Compound & Symmetry & Case & Method & Result \\
\hline
cubic CuS$_{2}$ & Pa$\bar{3}$, No. 205 & gap: HSE06, wavelength: 193, period: 100, width: 30, height: 120 & r2SCAN, with independent particles & film refractive index at 193 nm 2.61; k (film, λ = 193 nm) 1.26 \\
MgHg3S4 & I-42m & temperature: 300 & r2SCAN & lattice thermal conductivity along the c axis at 300 K (BTE, r2SCAN) 0.51 W/m·K \\
Ca2Y2Al4O11 & Cm & - & r2SCAN & theoretical density 4.36 g/cm³; formation energy ΔE$_{cp}$ relative to the most competing phases 70 meV per atom; cohesive energy 6.47 eV per atom \\
orthorhombic Bi$_{4}$Ca$_{3}$ & Cmcm, No. 63 & - & r2SCAN+rVV10 & net spin moment 0.00 μ_B/atom \\